NaRuF5 (C2/c) by DFT-r2SCAN -> DOS effective mass m_d* of the conduction band 26 m_e, effective density of states in the conduction band at room temperature 3.3e+21 cm^-3, energy of the next same-spin conduction band above the lowest conduction band 0.30 eV, hole eff. mass 11 m_e, hole DOS mass m_dh 20 m_e, effective density of states for holes at room temperature 2.3e+21 cm^-3
EuH4N12P6 (Fmm2) by DFT-r2SCAN -> DOS effective mass m_d* of the conduction band 0.63 m_e, effective density of states in the conduction band at room temperature 1.3e+19 cm^-3, energy of the next same-spin conduction band above the lowest conduction band 0.22 eV, ΔE from CBM to opposite-spin CBM 0.04 eV, energy offset ΔE to the next same-spin valence band 0.00 eV
ClCuLaP (R-3m) by r2SCAN+rVV10 -> DOS effective mass m_d* of the conduction band 1.8 m_e, effective density of states in the conduction band at room temperature 6e+19 cm^-3, ΔE to next CB 0.67 eV, hole eff. mass 3.6 m_e, hole DOS mass m_dh 5.5 m_e, effective density of states for holes at room temperature 3.2e+20 cm^-3
LiBF4·H2O (Pnna) by DFT-r2SCAN -> DOS effective mass m_d* of the conduction band 0.66 m_e, effective density of states in the conduction band at room temperature 1.3e+19 cm^-3, ΔE to next CB 0.57 eV, hole eff. mass 23 m_e, hole DOS mass m_dh 16 m_e, effective density of states for holes at room temperature 1.7e+21 cm^-3
O9P3Ru (C2/c) by DFT-r2SCAN -> DOS effective mass m_d* of the conduction band 19 m_e, effective density of states in the conduction band at room temperature 2e+21 cm^-3, energy of the next same-spin conduction band above the lowest conduction band 0.00 eV, hole eff. mass 15 m_e, hole DOS mass m_dh 8.4 m_e, effective density of states for holes at room temperature 6.2e+20 cm^-3
BiAlO3 (C2/c) by DFT-r2SCAN -> DOS effective mass m_d* of the conduction band 0.34 m_e, effective density of states in the conduction band at room temperature 5e+18 cm^-3, ΔE to next CB 0.96 eV, hole eff. mass 1.8 m_e, hole DOS mass m_dh 3.5 m_e, effective density of states for holes at room temperature 1.7e+20 cm^-3
AmClF2 (Cmcm) by DFT-r2SCAN -> DOS effective mass m_d* of the conduction band 20 m_e, effective density of states in the conduction band at room temperature 2.3e+21 cm^-3, energy of the next same-spin conduction band above the lowest conduction band 0.00 eV, ΔE from CBM to opposite-spin CBM 2.39 eV, hole eff. mass 4.5 m_e, hole DOS mass m_dh 3.7 m_e
scheelite-type CsO4Tc (I41/a) by DFT-r2SCAN -> DOS effective mass m_d* of the conduction band 5.5 m_e, effective density of states in the conduction band at room temperature 3.2e+20 cm^-3, ΔE to next CB 0.00 eV, hole eff. mass 13 m_e, hole DOS mass m_dh 18 m_e, effective density of states for holes at room temperature 1.9e+21 cm^-3
double perovskite CaO6Sr2Te by DFT-r2SCAN -> DOS effective mass m_d* of the conduction band 0.53 m_e, effective density of states in the conduction band at room temperature 9.7e+18 cm^-3, ΔE to next CB 0.30 eV, hole eff. mass 9.3 m_e, hole DOS mass m_dh 15 m_e, effective density of states for holes at room temperature 1.4e+21 cm^-3
CuKSe (Cmcm) by r2SCAN+rVV10 -> DOS effective mass m_d* of the conduction band 0.69 m_e, effective density of states in the conduction band at room temperature 1.4e+19 cm^-3, ΔE to next CB 0.15 eV, hole eff. mass 0.61 m_e, hole DOS mass m_dh 2.0 m_e, effective density of states for holes at room temperature 7.3e+19 cm^-3
AsGeTe3 (P-31m) by r2SCAN+rVV10 -> DOS effective mass m_d* of the conduction band 0.14 m_e, effective density of states in the conduction band at room temperature 1.3e+18 cm^-3, ΔE to next CB 0.74 eV, hole eff. mass 0.46 m_e, hole DOS mass m_dh 2.3 m_e, effective density of states for holes at room temperature 8.8e+19 cm^-3
C15H19NO3 (P21) by r2SCAN+rVV10 -> DOS effective mass m_d* of the conduction band 13 m_e, effective density of states in the conduction band at room temperature 1.1e+21 cm^-3, ΔE to next CB 0.00 eV, hole eff. mass 49 m_e, hole DOS mass m_dh 17 m_e, effective density of states for holes at room temperature 1.7e+21 cm^-3
Nb2O3 (R-3) by DFT-r2SCAN -> DOS effective mass m_d* of the conduction band 17 m_e, effective density of states in the conduction band at room temperature 1.7e+21 cm^-3, ΔE to next CB 0.00 eV, hole eff. mass 1.1 m_e, hole DOS mass m_dh 1.1 m_e, effective density of states for holes at room temperature 2.9e+19 cm^-3
Al5CuTe8 (C2) by r2SCAN+rVV10 -> DOS effective mass m_d* of the conduction band 0.41 m_e, effective density of states in the conduction band at room temperature 6.5e+18 cm^-3, ΔE to next CB 0.29 eV, hole eff. mass 0.75 m_e, hole DOS mass m_dh 1.7 m_e, effective density of states for holes at room temperature 5.3e+19 cm^-3
C8H6F3IO6S (P-1) by r2SCAN+rVV10 -> DOS effective mass m_d* of the conduction band 4.2 m_e, effective density of states in the conduction band at room temperature 2.1e+20 cm^-3, ΔE to next CB 0.05 eV, hole eff. mass 8.4 m_e, hole DOS mass m_dh 7.1 m_e, effective density of states for holes at room temperature 4.7e+20 cm^-3
Br2Cl5Mn2Rb3 (I4/mmm) by r2SCAN+U+rVV10 -> DOS effective mass m_d* of the conduction band 3.4 m_e, effective density of states in the conduction band at room temperature 1.6e+20 cm^-3, energy of the next same-spin conduction band above the lowest conduction band 0.00 eV, hole eff. mass 4.0 m_e, hole DOS mass m_dh 5.4 m_e, effective density of states for holes at room temperature 3.2e+20 cm^-3
C7H5NOS (P-1) by r2SCAN+rVV10 -> DOS effective mass m_d* of the conduction band 4.4 m_e, effective density of states in the conduction band at room temperature 2.3e+20 cm^-3, ΔE to next CB 0.09 eV, hole eff. mass 7.9 m_e, hole DOS mass m_dh 6.0 m_e, effective density of states for holes at room temperature 3.7e+20 cm^-3
Cl6Cu2InK (R-3) by r2SCAN+rVV10 -> DOS effective mass m_d* of the conduction band 0.57 m_e, effective density of states in the conduction band at room temperature 1.1e+19 cm^-3, ΔE to next CB 2.27 eV, hole eff. mass 7.5 m_e, hole DOS mass m_dh 15 m_e, effective density of states for holes at room temperature 1.5e+21 cm^-3
Bi3Cl2KO4 (Amm2) by DFT-r2SCAN -> DOS effective mass m_d* of the conduction band 1.2 m_e, effective density of states in the conduction band at room temperature 3.3e+19 cm^-3, ΔE to next CB 0.92 eV, hole eff. mass 3.2 m_e, hole DOS mass m_dh 8.2 m_e, effective density of states for holes at room temperature 5.9e+20 cm^-3
Ba2CuO6U (I4/mmm) by DFT-r2SCAN -> DOS effective mass m_d* of the conduction band 30 m_e, effective density of states in the conduction band at room temperature 4.1e+21 cm^-3, energy of the next same-spin conduction band above the lowest conduction band 0.01 eV, hole eff. mass 1.4 m_e, hole DOS mass m_dh 4.3 m_e, effective density of states for holes at room temperature 2.2e+20 cm^-3
MnC12N4H8Se2Cl2 (P-1) by r2SCAN+rVV10 -> DOS effective mass m_d* of the conduction band 7.2 m_e, effective density of states in the conduction band at room temperature 4.8e+20 cm^-3, energy of the next same-spin conduction band above the lowest conduction band 0.02 eV, hole eff. mass 7.5 m_e, hole DOS mass m_dh 12 m_e, effective density of states for holes at room temperature 1e+21 cm^-3
chalcopyrite AgInS2 by DFT-r2SCAN -> DOS effective mass m_d* of the conduction band 0.14 m_e, effective density of states in the conduction band at room temperature 1.3e+18 cm^-3, ΔE to next CB 2.23 eV, hole eff. mass 0.81 m_e, hole DOS mass m_dh 0.89 m_e, effective density of states for holes at room temperature 2.1e+19 cm^-3
InPuVCl6 (P-31c) by r2SCAN+U+rVV10 -> DOS effective mass m_d* of the conduction band 21 m_e, effective density of states in the conduction band at room temperature 2.4e+21 cm^-3, energy of the next same-spin conduction band above the lowest conduction band 0.00 eV, hole DOS mass m_dh 21 m_e, effective density of states for holes at room temperature 2.4e+21 cm^-3, energy offset ΔE to the next same-spin valence band 0.00 eV
Rb2SnAs2 (Ibam) by r2SCAN+rVV10 -> DOS effective mass m_d* of the conduction band 0.23 m_e, effective density of states in the conduction band at room temperature 2.8e+18 cm^-3, ΔE to next CB 0.63 eV, hole eff. mass 1.3 m_e, hole DOS mass m_dh 1.4 m_e, effective density of states for holes at room temperature 4.3e+19 cm^-3